crystal & symmetry & system & method & remark & result \\
\hline
TaNi3 & - & (0001) film, about 13 Å thick, with Cu for the outermost Ni & HSE & - & computed bandgap energy 0.00 eV \\
InGaAl2BSb5 & Cm & - & r²SCAN & doubtful: the gap is so narrow that the bands may be inverted & m_h* (harmonic average over directions) 0.103 m_0 \\
Mo3S3Se2Te & P3m1, #156 & Sb_{Te} defect, 1 out of 4 & LDA & - & computed HOMO-LUMO energy gap ΔE_HL 0.000 eV \\
LaBiO3 & Pnma, #62 & (100) surface plane, 9.7 Å thick film & r²SCAN & - & E_vac − E_VBM 5.49 eV \\
Ba3Zn2Sn3Pb & Cm & - & GGA-PBEsol & - & heat of formation -0.55 eV/atom \\
Mo5Ge3 & C2/c & - & GGA-PBEsol & - & DOS within ~0.4 eV of E_F 0.691 states/eV per atom \\
PdTe2 & P-3m1, #164 & Se_{Te} defect, 1 out of 36 & LDA & - & DOS within ~0.4 eV of E_F 0.498 states/eV per atom \\
CaNb2Ru3 & P4/mmm & Zr substituting for Nb, 1 in 8 & OFR2 & doubtful: it includes the strain energy of another functional's geometry & energy of substitution -0.67 eV \\
SrCa2Au3 & P4/mmm, #123 & (110) surface plane, 12.9 Å thick film & HSE & - & DOS within ~0.2 eV of E_F 0.604 states/eV per atom \\
Ba3Zr2TiO9 & P-3m1, #164 & Ba_{i}^{0} defect, 30-atom supercell, elemental reference states & r2SCAN+D3(BJ) & - & defect formation energy 8.19 eV \\
BaPo & Fm-3m, #225 & - & PET-MAD-S 1.6 (machine-learned potential) & - & volume per atom 45.7 Å^3/atom \\
CaPtAl & Pbcm & (010) surface, 11.3 Å film & BEEF-vdW & - & computed bandgap energy 0.00 eV \\
Mn2CoPtNi2Al2 & P-4m2, #115 & Mn_{Co}^{0} defect, calculated in a cell of 32 atoms & GGA-PBEsol & doubtful & mean outward NN displacement Δr around the defect 0.006 Å; maximum host-atom displacement 0.070 Å \\
CsFeS2O8 & P-3, #147 & Va_{S}^{0} defect, 36-atom supercell, elemental reference states & GGA-PBEsol & not the ground state & defect formation energy 8.11 eV \\
Zr2O & P312 & neutral O vacancy (site 1 of 5), 36-atom cell & HSE & - & DOS within ~0.4 eV of E_F 0.291 states/eV per atom \\
Pb2HgS3 & C2/m & (100) surface, 12.0 Å film & PET-OMAD-S (machine-learned potential) & - & surface formation energy 0.30 J m-2 \\
MgAs2 & - & (001) film, about 8 Å thick, with Sb for the outermost As & GGA-PBEsol & - & E_vac − E_VBM 4.43 eV \\
CuZn3InS5 & P1, #1 & Ga_{In} defect (site 1 of 2), 1 out of 4 & r²SCAN & - & energy of substitution -0.20 eV \\
Y5SiSe4 & I4/m, #87 & (100) surface plane, 18.1 Å thick film & GGA-PBEsol & - & DOS within ~0.2 eV of E_F 0.392 states/eV per atom \\
Ni2Au3CuSn6 & P-31m, #162 & (11-20) surface plane, 3.6 Å thick film & SevenNet-0 (machine-learned potential) & - & surface formation energy 0.54 J m-2 \\
TaNbMo2P4 & P3m1, #156 & - & LDA & - & heat of formation -0.91 eV/atom \\
HfWN2 & P-6, #174 & - & BEEF-vdW & - & heat of formation -0.93 eV/atom \\
Nb3Ir4Zn & P4/mmm, #123 & Ru_{Ir} defect (next to 4 Ir and 8 Nb), 1 out of 16 & r²SCAN & - & unit-cell parameter a 2.894 Å; lattice constant c 14.62 Å; doped-site bond distance d_avg, averaged over the 12 nearest neighbours 2.821 Å; relative change in volume per atom -0.008 % \\
Y6Mn2Al2PS13 & P1, #1 & - & r²SCAN & not the ground state & maximum local spin moment 4.158 μB \\